crystal & system & method & remark & intensity-weighted harmonic frequency ΣI_iω_i/ΣI_i [cm-1] \\
\hline
amorphous SiO$_{2}$ surface carrying 4.1 × 10¹⁴ OH/cm² & band of the skeletal bend at CH bonded to two C and Hf (mixed with the skeletal bend at Hf bonded to five C, N and two O; bend of CH bonded to two C and Hf; 2 modes per cell) at the reacting site before the step O-H* + (O)2Hf(C5H5)(NMe2)* → (O)3Hf(C5H5)* + HNMe2 (earlier: HfCp(NMe2)3 binds at O-H and loses NMe2 as HNMe2, then the grafted group loses NMe2 as HNMe2 to another O-H), lateral cell size 1.5 nm² & rev-vdW-DF2 & such values missed their lab check in r2SCAN+rVV10; one small patch, and a learned potential made the glass & 833 \\